Simulation summary

Within rev-vdW-DF2//r²SCAN+rVV10, hexamethyldisilazane adsorbed on a-Si3N4 surface bearing 4.3 NH2 groups and 4.3 NH groups per nm² (1.16 nm² cell) (remark: not checked against measurements; one patch of a glass that a learned potential made; the slab has a lower form) is found to have a molecular adsorption energy (negative if bound) of -0.74 eV.

Tricarbonyl(trimethylenemethane)ruthenium adsorbed on a full inhibitor layer of bis(dimethylamino)dimethylsilane (bound by SiMe2(NMe2)2 + H* → SiC4H12N* + C2H7N; 1.4 per nm²) on Cu2O(100) with 5.6 bridging OH per nm² (a model of copper's native oxide) (1.43 nm² cell) was studied in optB88-vdW//r²SCAN+rVV10 (remark: not checked against measurements), where its molecular adsorption energy (negative if bound) equals -0.76 eV.

Within HSE06-D3(BJ)//r²SCAN+rVV10, butanal adsorbed on hydroxylated m-ZrO2(-111) slab carrying 4.5 bridging OH per nm² (1.33 nm² cell) (remark: not checked against measurements; includes a rearrangement of the surface) is found to have a molecular adsorption energy (negative if bound) of -1.23 eV.

Within r²SCAN+rVV10, (2,4-dimethylpentadienyl)(ethylcyclopentadienyl)ruthenium adsorbed on a full inhibitor layer of butylphosphonic acid (bound by BuPO3H2 → PC4H10O3* + ½ H2; 5.7 per nm²) on bare Ru(0001) (1.57 nm² cell) (remark: not checked against measurements; the reference layer relaxed to a lower form) is found to have a molecular adsorption energy (negative if bound) of -0.60 eV.

MoCl5 adsorbed on a full inhibitor layer of acetic acid (bound by AcOH + OH* → C2H3O2* + H2O; 6.7 per nm²), less one molecule per cell, on amorphous HfO2 surface with an OH density of 6.7 nm⁻² (1.19 nm² cell) was studied in optB88-vdW//r²SCAN+rVV10 (remark: not checked against measurements; includes a rearrangement of the surface; one patch of a glass that a learned potential made), where its molecular adsorption energy (negative if bound) equals -1.48 eV.

HfCl4 adsorbed on a full inhibitor layer of acetic acid (bound by AcOH + OH* → C2H3O2* + H2O; 3.4 per nm²) on amorphous SiO2 surface with an OH density of 4.1 nm⁻² (1.45 nm² cell) was studied in r²SCAN+rVV10 (remark: not checked against measurements; one patch of a glass that a learned potential made; the slab has a lower form), where its molecular adsorption energy (negative if bound) equals -1.36 eV.

Within rev-vdW-DF2//r²SCAN+rVV10, MoOF4 adsorbed on a full inhibitor layer of bis(dimethylamino)dimethylsilane (bound by SiMe2(NMe2)2 + H* → SiC4H12N* + C2H7N; 1.8 per nm²) on amorphous Al2O3 surface with an OH density of 7.2 nm⁻² (1.11 nm² cell) (remark: not checked against measurements; includes a rearrangement of the surface; one patch of a glass that a learned potential made; the slab has a lower form) is found to have a molecular adsorption energy (negative if bound) of -1.07 eV.

Within optB88-vdW//r²SCAN+rVV10, H2O adsorbed on a full inhibitor layer of chlorotrimethylsilane (bound by SiMe3Cl → SiC3H9* + Cl*; 2.0 per nm²) on clean (110) surface of tungsten (1.48 nm² cell) (remark: r2SCAN+rVV10 missed its lab check on layers' densities and losses; includes a rearrangement of the surface) is found to have a molecular adsorption energy (negative if bound) of -0.55 eV.

Within rev-vdW-DF2//r²SCAN+rVV10, MoF6 adsorbed on a full inhibitor layer of acetylacetone (enol) (bound by Hacac → C5H7O2* + ½ H2; 3.4 per nm²), less one molecule per cell, on bare TiN(100) slab (1.78 nm² cell) (remark: not checked against measurements) is found to have a molecular adsorption energy (negative if bound) of -3.21 eV.

Within HSE06-D3(BJ)//r²SCAN+rVV10, tetrakis(dimethylamido)hafnium adsorbed on a full inhibitor layer of (dimethylamino)trimethylsilane (bound by SiMe3(NMe2) + H* → SiC3H9* + C2H7N; 3.4 per nm²), less one molecule per cell, on amorphous TiO2 surface with an OH density of 4.1 nm⁻² (1.46 nm² cell) (remark: not checked against measurements; one patch of a glass that a learned potential made) is found to have a molecular adsorption energy (negative if bound) of -0.96 eV.

Tricarbonyl(trimethylenemethane)ruthenium adsorbed on a full inhibitor layer of butanethiol (bound by BuSH → C4H9S* + ½ H2; 6.1 per nm²) on bare Co(0001) (1.47 nm² cell) was studied in r²SCAN+rVV10 (remark: not checked against measurements), where its molecular adsorption energy (negative if bound) equals -0.32 eV.

Within rev-vdW-DF2//r²SCAN+rVV10, trimethylamine adsorbed on clean (110) surface of molybdenum (1.12 nm² cell) (remark: this method missed its lab check on desorption) is found to have a molecular adsorption energy (negative if bound) of -1.18 eV.

Tricarbonyl(2,3-dimethylbutadiene)ruthenium adsorbed on a full inhibitor layer of butylphosphonic acid (bound by BuPO3H2 → PC4H10O3* + ½ H2; 5.4 per nm²) on clean (111) surface of copper (1.48 nm² cell) was studied in r²SCAN+rVV10 (remark: not checked against measurements), where its molecular adsorption energy (negative if bound) equals -0.43 eV.

Within optB88-vdW//r²SCAN+rVV10, bis(ethylcyclopentadienyl)ruthenium adsorbed on bare WC(0001), ending in W (0.88 nm² cell) (remark: not checked against measurements; crowded by its periodic images; the adsorbed molecule has a nearly broken bond) is found to have a molecular adsorption energy (negative if bound) of -2.89 eV.

Within rev-vdW-DF2//r²SCAN+rVV10, tetrakis(tert-butoxo)hafnium adsorbed on amorphous Ta2O5 surface with an OH density of 4.7 nm⁻² (1.27 nm² cell) (remark: not checked against measurements; crowded by its periodic images; one patch of a glass that a learned potential made; the slab has a lower form) is found to have a molecular adsorption energy (negative if bound) of -2.02 eV.